Calculated properties

According to r2SCAN with a full core hole, an O atom (neighbours Zn at 1.91 Å (which has 4 O), Zn at 1.97 Å (4 O), In at 2.08 Å (5 O), In at 2.56 Å (6 O)) in melt-quenched amorphous InGaZnO₄ (quench rate 3 K/ps) (non-defective cell, melt-quench realization 2, spectrum broadened by 1 eV, photon energies calibrated using the experimental ZnO peak) (remark: not checked against measurements; a learned potential made the glass) has an O K-edge absorption intensity at the top of peak 1 of 3 (as a cross section) of 0.84 Mb, an O K-edge XANES peak height (absolute cross section, 2nd of 3 peaks) of 0.63 Mb and an O K-edge XANES peak cross-section (peak 3 of 3) of 0.68 Mb.

At the r2SCAN with half a core hole level, an O atom (neighbours Ga at 1.85 Å (which has 5 O), Ga at 1.94 Å (5 O), Ga at 2.00 Å (5 O)) in amorphous Ga2O3 (defect-free, quenched sample 3, 1 eV broadening, energy scale calibrated to ZnO's measured peak) (remark: not checked against measurements; a learned potential made the glass) shows an O K-edge absorption intensity at the top of peak 1 of 2 (as a cross section) of 1.25 Mb and an O K-edge XANES peak height (absolute cross section, 2nd of 2 peaks) of 1.16 Mb.

At the LAK with a full core hole on r2SCAN geometries level, an O atom (neighbours Ga at 1.83 Å (which has 4 O), In at 2.11 Å (5 O), In at 2.14 Å (6 O)) in a-In–Ga–Zn–O with cation ratio In:Ga:Zn = 10:1:1 (non-defective cell, melt-quench realization 4, spectrum broadened by 1 eV, photon energies calibrated using the experimental ZnO peak) (remark: not checked against measurements; a learned potential made the glass) shows an O K-edge absorption intensity at the top of peak 1 of 3 (as a cross section) of 1.04 Mb, an O K-edge XANES peak height (absolute cross section, 2nd of 3 peaks) of 0.70 Mb and an O K-edge XANES peak cross-section (peak 3 of 3) of 0.67 Mb.

According to LAK with a full core hole on r2SCAN geometries, an O atom (neighbours In at 2.06 Å (which has 5 O), In at 2.13 Å (6 O), In at 2.15 Å (5 O); 2.97 Å from the defect) at an O vacancy (charge +2; the missing O was bonded to 1 In and 2 Ga; nearest metals In at 2.1 Å, Ga at 2.6 Å, Ga at 2.7 Å, Zn at 3.2 Å and In at 3.3 Å) in a-In–Ga–Zn–O with cation ratio In:Ga:Zn = 2:1:1 (1 eV line broadening, absolute energy scale set by the measured peak of ZnO) (remark: not checked against measurements; a learned potential made the glass) has an O K-edge absorption intensity at the top of peak 1 of 3 (as a cross section) of 0.90 Mb, an O K-edge XANES peak height (absolute cross section, 2nd of 3 peaks) of 0.88 Mb and an O K-edge XANES peak cross-section (peak 3 of 3) of 0.42 Mb.

According to r2SCAN with a full core hole, an O atom (neighbours Ga at 1.88 Å (which has 5 O), Zn at 1.99 Å (4 O), In at 2.09 Å (5 O)) in a-In–Ga–Zn–O with cation ratio In:Ga:Zn = 2:1:2 (non-defective cell, melt-quench realization 1, spectrum broadened by 1 eV, photon energies calibrated using the experimental ZnO peak) (remark: not checked against measurements; a learned potential made the glass) has an O K-edge absorption intensity at the top of peak 1 of 3 (as a cross section) of 0.89 Mb, an O K-edge XANES peak height (absolute cross section, 2nd of 3 peaks) of 0.96 Mb and an O K-edge XANES peak cross-section (peak 3 of 3) of 0.56 Mb.

According to r2SCAN with half a core hole, an O atom (of a hydroxyl; neighbours In at 2.20 Å (which has 6 O), In at 2.23 Å (6 O), In at 2.27 Å (5 O); H at 0.999 Å; 1.0 Å from the defect) at interstitial H (charge +1; as a hydroxyl; nearest metals In at 2.6 Å, In at 2.6 Å, In at 2.7 Å, Ga at 2.8 Å and Ga at 2.9 Å) in amorphous In-Ga-Zn oxide (In:Ga:Zn = 3:1:2) (1 eV broadening, energy scale calibrated to ZnO's measured peak) (remark: not checked against measurements; a learned potential made the glass) has an O K-edge absorption intensity at the top of peak 1 of 2 (as a cross section) of 0.63 Mb and an O K-edge XANES peak height (absolute cross section, 2nd of 2 peaks) of 1.76 Mb.

According to r2SCAN with a full core hole, an O atom (neighbours Zn at 1.91 Å (which has 3 O), Zn at 1.96 Å (4 O), Zn at 1.98 Å (4 O), Zn at 2.02 Å (4 O); 2.9 Å from the defect) at an O vacancy (charge +2; the missing O was bonded to 1 In, 1 Ga and 1 Zn; nearest metals In at 2.2 Å, Zn at 2.3 Å, Ga at 2.8 Å, Zn at 3.1 Å and Zn at 3.4 Å) in a-In–Ga–Zn–O with cation ratio In:Ga:Zn = 1:1:4 (1 eV line broadening, absolute energy scale set by the measured peak of ZnO) (remark: not checked against measurements; a learned potential made the glass) has an O K-edge absorption intensity at the top of peak 1 of 3 (as a cross section) of 1.07 Mb, an O K-edge XANES peak height (absolute cross section, 2nd of 3 peaks) of 0.49 Mb and an O K-edge XANES peak cross-section (peak 3 of 3) of 0.39 Mb.

At the LAK with a full core hole on r2SCAN geometries level, an O atom (of a hydroxyl; neighbours Ga at 1.89 Å (which has 4 O), Zn at 2.10 Å (4 O); H at 0.970 Å; 0.97 Å from the defect) at interstitial H (charge +1; as a hydroxyl; nearest metals Ga at 2.3 Å, Zn at 2.4 Å, Ga at 3.3 Å, Zn at 3.3 Å and Zn at 3.4 Å) in a-In–Ga–Zn–O with cation ratio In:Ga:Zn = 1:3:2 (1 eV line broadening, absolute energy scale set by the measured peak of ZnO) (remark: not checked against measurements; a learned potential made the glass) shows an O K-edge absorption intensity at the top of peak 1 of 2 (as a cross section) of 1.84 Mb and an O K-edge XANES peak height (absolute cross section, 2nd of 2 peaks) of 0.49 Mb.

At the r2SCAN with half a core hole level, an O atom (of a hydroxyl; neighbours In at 2.08 Å (which has 5 O), In at 2.19 Å (6 O); H at 0.970 Å; 0.97 Å from the defect) at interstitial H (charge +1; as a hydroxyl; nearest metals In at 2.6 Å, In at 2.6 Å, Ga at 2.8 Å, In at 2.8 Å and In at 3.2 Å) in amorphous indium-gallium oxide (3:1 In:Ga) (1 eV line broadening, absolute energy scale set by the measured peak of ZnO) (remark: not checked against measurements; a learned potential made the glass; includes a lasting rearrangement of the glass) shows an O K-edge absorption intensity at the top of peak 1 of 3 (as a cross section) of 1.17 Mb, an O K-edge XANES peak height (absolute cross section, 2nd of 3 peaks) of 0.93 Mb and an O K-edge XANES peak cross-section (peak 3 of 3) of 0.53 Mb.

According to r2SCAN with a full core hole, the mean spectrum of 32 random O atoms in a-In–Ga–Zn–O with cation ratio In:Ga:Zn = 1:3:6 (no defects present, broadening width 1 eV, energy scale anchored to the peak measured in ZnO) (remark: not checked against measurements; a learned potential made the glass) has an O K-edge peak absorption cross section (single peak) of 1.00 Mb.

At the r2SCAN with half a core hole level, an O atom (of a hydroxyl; neighbours Ga at 1.87 Å (which has 4 O), Zn at 1.98 Å (4 O); H at 0.987 Å; 0.99 Å from the defect) at interstitial H (charge +1; as a hydroxyl; nearest metals Zn at 2.4 Å, Ga at 2.4 Å, In at 2.4 Å, Ga at 2.8 Å and In at 2.8 Å) in amorphous In-Ga-Zn oxide (In:Ga:Zn = 1:2:1) (1 eV broadening, energy scale calibrated to ZnO's measured peak) (remark: not checked against measurements; a learned potential made the glass) shows an O K-edge peak absorption cross section (single peak) of 1.44 Mb.

At the LAK with a full core hole on r2SCAN geometries level, an O atom (neighbours Zn at 1.97 Å (which has 5 O), Zn at 1.98 Å (4 O), Zn at 2.02 Å (5 O), In at 2.21 Å (6 O)) in amorphous indium-zinc oxide (1:3 In:Zn) (non-defective cell, melt-quench realization 1, spectrum broadened by 1 eV, photon energies calibrated using the experimental ZnO peak) (remark: not checked against measurements; a learned potential made the glass) shows an O K-edge absorption intensity at the top of peak 1 of 5 (as a cross section) of 0.94 Mb, an O K-edge XANES peak height (absolute cross section, 2nd of 5 peaks) of 0.81 Mb, an O K-edge XANES peak cross-section (peak 3 of 5) of 0.80 Mb, a cross section at the 4th of 5 maxima in the O K-edge XANES of 0.63 Mb and a cross section at the 5th of 5 maxima in the O K-edge XANES of 0.39 Mb.